Simulation summary

Mg2PtBe (P63/mmc) was studied in r2SCAN, where its calculated band-gap energy equals 0.00 eV.

Within r2SCAN+rVV10, NaYHgS3 (P2_1/m) is found to have a theoretical density of 4.90 g/cm3, an E_hull (compound itself excluded from the hull) of 61 meV atom⁻¹ and a cohesion energy of 4.03 eV/atom.